Simulation summary

Task: estimate the r2SCAN+rVV10 result for the neutral point defect v_{Te} in orthorhombic CoGeTe in Pbca, #61 (24-atom cell, μ_i = μ_i(pure element)).
Answer: formation energy 3.19 eV

Q: What does DD-r2SCANH give for the point defect Cl_{I} (site 1 of 2) in monoclinic CoI3 in C2/m, #12 (1/24 substitution)?
A: The calculated widest gap near the Fermi level is 1.633 eV and the calculated gap between filled and empty levels is 1.633 eV.

Q: What does PBEsol give for a neutral vanadium-on-Ga antisite defect (site 1 of 2) in orthorhombic V12Ga3Sn in Pmmm, #47 (simulation box of 32 atoms)?
A: The density of states within about 0.4 eV of the Fermi level is 1.288 states/eV per atom.

Q: What does PET-OMat-S (machine-learned potential) give for tetragonal CrIr2Zn(1 1 0) surface in P4/mmm, #123 (7.7-Å-thick slab)?
A: The surface energy is 2.39 J/m2.

Q: What does PBEsol give for trigonal PtCu2Al2(11-20) surface in P3m1, #156 (8.1-Å-thick slab)?
A: The surface energy is 1.53 J/m2.

Task: estimate the r2SCAN result for rhombohedral V2CrGaO6 in R3, #146.
Answer: largest spin moment on one atom 2.441 μB

Q: What does LDA give for monoclinic RbZnI3(0 0 1) surface in C2/m, #12 (11.7-Å-thick slab) (remark: doubtful: it includes the strain energy of another functional's geometry)?
A: The surface energy is 0.10 J/m2.

Q: What does HISS give for a 2D sheet of PbZnSeTe?
A: The calculated widest gap near the Fermi level is 2.261 eV and the calculated gap between filled and empty levels is 2.261 eV.

Task: estimate the r2SCAN result for a neutral He interstitial in Ti3SnC in Cmcm (30-atom cell).
Answer: largest shift of a host atom 0.178 Å

Q: What does r2SCAN give for Co2Ag2Cu in C2/m?
A: The magnetic moment is 0.75 μB/atom.

Q: What does r2SCAN+D4 give for monoclinic InAl3GaSb5 in Cm, #8 (remark: doubtful: it includes the strain energy of another functional's geometry)?
A: The formation energy is -0.22 eV/atom.

Task: estimate the optB88-vdW result for Ir substituting for Ti in TiS3 in P21/m (1 in 8).
Answer: net spin moment of the cell 0.982 μB and largest spin moment on one atom 0.224 μB